DFT results

[GGA-PBEsol] argutite (germania), (101) surface, 9.7 Å film: electron affinity χ = 5.7 eV
[PW91] Al3As2P (Imm2), (010) surface, 12.0 Å film: electron affinity χ = 4.4 eV
[HSE06@PBE] Mg3SSeTe (P3m1), (11-20) surface, 10.6 Å film: electron affinity χ = 3.1 eV
[GGA-PBEsol] GeSb2SeTe3, neutral Se-site vacancy (V_{Se}) in a sheet, 28-atom cell (remark: doubtful): electron affinity χ = 4.1 eV
[PBE0@PBE] Hf3O8Si (Cmmm), (010) surface, 9.9 Å film: electron affinity χ = 4.0 eV
[DFT-LDA] ordered SnS1.5Se0.5, sheet: electron affinity χ = 5.4 eV
[DFT-LDA] α-PbO (P4/nmm), sheet, 2 layers: electron affinity χ = 2.6 eV
[rev-vdW-DF2] ordered Mo0.5W0.5Se2, Cr-for-W substitution (Cr_{W}) in a sheet, 25% Cr (remark: doubtful): electron affinity χ = 4.2 eV
[r2SCAN+D4] α-lithium gallium oxide, (11-20) surface, 8.7 Å film: electron affinity χ = 3.1 eV
[r2SCAN meta-GGA] magnesium silicon nitride (R3m), (11-20) surface, 9.2 Å film: electron affinity χ = 2.9 eV
[HSE06@PBE] BeSnP2 (beryllium tin phosphide) (I-42d), (110) surface, 5.7 Å film: electron affinity χ = 5.1 eV
[RPBE] β-cuprous chloride, (11-20) surface, 5.6 Å film: electron affinity χ = 3.2 eV
[GGA-PBE] ordered CdS0.6Te0.4 (I-4m2), (100) surface, 8.8 Å film: electron affinity χ = 4.2 eV
[HSE06@PBE] indium monosulfide (P6_3/mmc), sheet, 3 layers: electron affinity χ = 4.6 eV
[GGA-PBEsol] NaLiSb2Se4 (Cm), (010) surface, 5.7 Å film: electron affinity χ = 4.4 eV
[PBE+D3(BJ)] Bi2Sb4Se9, sheet: electron affinity χ = 4.9 eV
[DFT-LDA] ordered Hf0.5Zr0.5O2 (P2_1/m), (010) surface, 7.2 Å film: electron affinity χ = 2.9 eV
[GGA-PBE] strontium chloride (Pnnm), (010) surface, 10.0 Å film: electron affinity χ = 2.4 eV
[GGA-PBE] NaNO2 (Imm2), (010) surface, 13.6 Å film: electron affinity χ = 4.4 eV
[revPBE] ordered Sn0.25Ge0.75S1.25Se0.75, sheet (remark: doubtful): electron affinity χ = 5.4 eV
[HSE06@PBE] sodium bismuth sulfide (R-3m), (11-20) surface, 8.0 Å film: electron affinity χ = 2.7 eV
[LAK] Sc4AlN5 (Immm), (010) surface, 4.4 Å film: electron affinity χ = 2.3 eV
[HSE06 hybrid DFT] molybdenum diselenide, sheet: electron affinity χ = 3.9 eV
[GGA-PBE] Al3PN2 (Cmc21), (110) surface, 10.1 Å film: electron affinity χ = 3.4 eV
[HSEsol] bismuth oxyselenide (I4/mmm), (101) surface, 7.5 Å film: electron affinity χ = 2.9 eV
[GGA-PBEsol] HfSnS4, sheet: electron affinity χ = 6.3 eV
[GGA-PBE] PVO4 (I-4), (100) surface, 10.5 Å film: electron affinity χ = 6.1 eV
[WC] GeSiO4 (Cmmm), (010) surface, 6.1 Å film: electron affinity χ = 5.3 eV
[HSE06@PBE] molybdenum sulfide selenide (P-3m1), sheet, 1 layer (remark: doubtful): electron affinity χ = 3.2 eV
[GGA-PBEsol] ordered In0.25Ga0.75As0.75Sb0.25 (Cm), (010) surface, 10.4 Å film: electron affinity χ = 4.2 eV
[revPBE] InVC2 (indium vanadium carbide) (R3m), (11-20) surface, 8.5 Å film: electron affinity χ = 3.7 eV
[GGA-PBEsol] In2Al2PAs3 (Cm), (010) surface, 8.2 Å film: electron affinity χ = 4.1 eV